Computed values

Task: estimate the PBEsol+DMFT result for NbVBr6 (space group P-31m, No. 162) (cell parameters taken from NbVI6).
Answer: largest paramagnetic-state d-shell local moment at long times 2.891 Bohr magnetons and max. instantaneous d moment 3.032 Bohr magnetons

Q: What does vdW-DF give for LaScAl2O6 (space group Imm2) (-1.6% biaxial strain in the (001) plane)?
A: The reciprocal of the direction-averaged inverse hole effective mass is 1.078 m₀.

Task: estimate the DFT (PBEsol) result for Mn2Hg5Ga (space group Pbam, No. 55) (remark: not the ground state).
Answer: calculated density 12.53 g/cm³, avg. NN distance rNN 2.712 Å, length of lattice vector a 5.529 Å, cell length b 13.18 Å, c 4.300 Å and average distance from the Hg site to its 12 nearest neighbors 3.133 Å

Q: What does DFT (r2SCAN) give for HfVNi4Si4 (space group Cmmm) (remark: doubtful: a missing or small moment may come from starting with too little spin, or none)?
A: The density of states within about 0.2 eV of the Fermi energy is 0.639 states/eV per atom.

Task: estimate the AM05 result for CsCoC4O4 (space group I-4) (-1.5% biaxial strain in the (001) plane).
Answer: calculated band gap 3.75 eV

Q: What does r²SCAN-L give for Fe2InSe2 (space group I4/mmm, No. 139)?
A: The density of states within about 0.2 eV of the Fermi energy is 0.430 states/eV per atom, the spin polarization near the Fermi level is 39.25 % and the maximum atom-resolved spin moment is 2.695 Bohr magnetons.

Q: What does DFT (PBEsol) give for BaScCuSe3 (space group Cmcm) (+3% uniaxial strain along [100], other dimensions held)?
A: The reciprocal of the direction-averaged inverse hole effective mass is 0.397 m₀, the strain energy Es is 7.039 meV atom⁻¹ and the tension-positive uniaxial stress is 3.227 GPa.

Task: estimate the HSE06+D3(BJ) result for Ga2O3 (space group Pnma, No. 62) (uniaxial [100] strain of +2.25%, laterally clamped).
Answer: calculated band gap 3.24 eV
As measured, unstrained Ga2O3 (C2/m) has a band gap of 4.9 eV (bulk).

Q: What does DFT (PBEsol) give for TiNi4Au (space group F-43m, No. 216) (at a pressure of 10 GPa)?
A: The R at 589 nm is 60.19 %, the n at 589 nm is 2.934, the imaginary part of the refractive index at 589 nm is 3.742, the n at 193 nm is 1.225 and the imaginary part of the refractive index at 193 nm is 1.724.

Q: What does DFT (LDA) give for Y2TiIr3 (space group P4/mmm, No. 123)?
A: The density of states within about 0.2 eV of the Fermi energy is 0.493 states/eV per atom.

Task: estimate the DFT (r2SCAN) result for BaAg2As2 (space group I4/mmm, No. 139) (uniaxially strained by +1.6% along [001]).
Answer: density of states within about 0.2 eV of the Fermi energy 0.357 states/eV per atom, strain energy Es 0.960 meV atom⁻¹ and tension-positive uniaxial stress 0.798 GPa

Task: estimate the r²SCAN+D3(BJ) result for Bi2Sb2SeTe5 (space group Cm, No. 8) (sheared by +1.5% between the [100] and [010] axes).
Answer: strain energy Es 0.635 meV atom⁻¹ and tangential stress 0.415 GPa

Q: What does SG4 give for NiAl2Cu5 (space group Pmmm, No. 47)?
A: The density of states within about 0.2 eV of the Fermi energy is 0.381 states/eV per atom.

Q: What does rVV10 give for C7H8N4S (space group P21)?
A: The reciprocal of the direction-averaged inverse hole effective mass is 3.685 m₀, the Hill-averaged shear modulus GH is 5.82 GPa, the E_Hill is 15.33 GPa and the Poisson's ratio (Hill) is 0.318.

Task: estimate the DFT (r2SCAN) result for rhombohedral UCdO4.
Answer: reciprocal of the direction-averaged inverse hole effective mass 1.462 m₀

Task: estimate the r²SCAN-L result for Cd6Au (space group R-3, No. 148).
Answer: density of states within about 0.2 eV of the Fermi energy 0.294 states/eV per atom

Task: estimate the SCAN+rVV10 result for FeIr4AgGa2 (space group P4/mmm) (remark: doubtful: it includes the strain energy of another functional's geometry).
Answer: formation enthalpy -0.07 eV per atom

Q: What does LDA+U give for ordered Mg0.5Zn0.5O (space group P3m1, No. 156) (uniaxially strained by +3% along [11-20])?
A: The atomic volume is 11.1 A^3/atom.

Q: What does DFT (PBEsol) give for layered LiCrO2 (space group R-3m) (spins alternating (10-11) planes)?
A: The net magnetic moment μ is 0.00 μB/atom.

Q: What does PBEsol+DMFT give for Ir3Ni3Cd2 (space group Pmmm, No. 47)?
A: The largest paramagnetic-state d-shell local moment at long times is 0.310 Bohr magnetons, the max. instantaneous d moment is 1.030 Bohr magnetons and the quasiparticle mass enhancement is 1.482.

Q: What does hybrid DFT (HSE06) give for Ta3Nb7 (space group C2/m)?
A: The formation enthalpy is 0.00 eV per atom.

Task: estimate the hybrid DFT (HSE06) result for ordered Tl2Se2.5Te0.5 (space group I4/m, No. 87) (at a pressure of 1 GPa).
Answer: calculated band gap 0.00 eV

Q: What does r²SCAN+D3(BJ) give for Bi2PTe3 (space group Cm)?
A: The formation enthalpy is -0.02 eV per atom.

Q: What does DFT (r2SCAN) give for Fr2AsOF5 (space group I4mm, No. 107) (at a pressure of 1.5 GPa)?
A: The calculated band gap is 3.99 eV.

Task: estimate the hybrid DFT (HSE06) result for Ag2ZnSiTe4 (space group I-4, No. 82).
Answer: calculated band gap 1.56 eV

Task: estimate the DFT (PBEsol) result for Co2PtPd (space group Pmmm, No. 47) (cell parameters taken from Co2PtCu).
Answer: orbital magnetic moment μL of the most magnetic species 0.064 Bohr magnetons

Q: What does r²SCAN+SOC give for Pd6AuCu (space group P4/mmm, No. 123) (uniaxially strained by -1.2% along [001])?
A: The calculated band gap is 0.00 eV.

Task: estimate the hybrid DFT (HSE06) result for zircon-type LuPO4.
Answer: calculated band gap 8.01 eV
When it is measured, the band gap is 8.27 eV (approximate).

Task: estimate the PET-MAD-S 1.6 (machine-learned potential) result for Hg3BiI3 (space group Pm, No. 6) (uniaxially strained by -3% along [010]).
Answer: atomic volume 39.2 A^3/atom

Task: estimate the DD-RSH-CAM result for ordered Zr0.25Ti0.75O2 (space group Pm, No. 6) (uniaxially strained by -2.4% along [010]).
Answer: calculated minimum direct band gap 5.419 eV

Task: estimate the DFT (r2SCAN) result for BaCa2GaO4F (space group I4/mcm, No. 140) ((001) biaxial strain, ε = -1%).
Answer: strain energy Es 2.189 meV atom⁻¹ and mean in-plane stress (negative in compression) -2.244 GPa

Task: estimate the DFT (PBEsol) result for Na2MgGeS4 (space group I-42m, No. 121).
Answer: static relative permittivity 11.9